{"compound": "splitting of surface-bound SiH2Cl2 into adsorbed SiHCl2 and one hydrogen adatom on the silicon-terminated (112) face of tetragonal WSi2 precovered with 12.9 oxygen atoms per square nanometer", "system": "1.24 nm² cell", "method": "r2SCAN+rVV10//rev-vdW-DF2", "remark": "the same calculation in rev-vdW-DF2 missed its lab check on clean surfaces' barriers; the barrier may be too high, as the path starts above the reactants' lowest state; the surface itself rearranges; the layer rearranges into a higher form than its reference, and a lower one may exist; may include a further rebuilding of the surface", "transition-state energy referenced to the vapour-phase reactant [eV]": 1.44, "ΔEa,app (covered − clean), with gas-phase reference states [eV]": 1.53}